Simulation summary

When InSe (space group Pnnm) is calculated with DFT (PBEsol), the Hill shear modulus is 19.54 GPa, the E_VRH is 49.04 GPa, the largest normal-mode wavenumber at the simulation cell's Brillouin-zone center is 223.6 1/cm, the Poisson's ratio ν_H in the Hill approximation is 0.255, the speed of sound (longitudinal, polycrystalline) is 3.068 km/s and the isotropic aggregate V_S is 1.759 km/s.

We ran MACE-MPA-0 (machine-learned potential) on In2PAs (space group P-4m2) (+3% [100] uniaxial strain) and found that its total energy per atom referenced to zero strain is 5.144 meV/atom and its σ (uniaxial, tension positive) is 1.933 GPa.

When NbTi3O8 (space group P2/m) is calculated with rVV10, the V/N is 11.1 Å3/atom.

We ran DFT-LDA on Li2TaNbO6 (space group R3) (remark: doubtful) and found that its hole effective mass (harmonic mean over directions) is 3.056 m₀.

When TaMoS2Se2 (space group P3m1) (fixed MoReS2Se2 cell) is calculated with PBE+D3(BJ), the calculated bandgap is 0.00 eV.

When MnCdSeTe (space group Cm) is calculated with DFT (PBE), the effective mass of electrons is 0.15 m₀.

When MgCl2 (space group P42/mnm) is calculated with DFT (PBEsol), the average high-frequency dielectric constant is 3.068 and the lowest ω_opt(Γ) (< 0 if imaginary) is 11.18 1/cm.

We ran PBE+U on In6Cd2PtGd2 (space group P4/mmm) and found that its V/N is 24.3 Å3/atom.